Calculated properties

SevenNet-l3i5 (machine-learned potential) predicts that orthorhombic NbVN2 (space group Pmm2) (-0.8% (001) biaxial strain) has a volume of 9.9 Å³/atom.

GGA-PBE predicts that trigonal silver bismuth selenide (space group P3m1) has a formation energy of -0.16 eV/atom. Measurements on AgBiSe2 (P-3m1) find a formation enthalpy of -94.1 kJ/mol (298 K, EMF).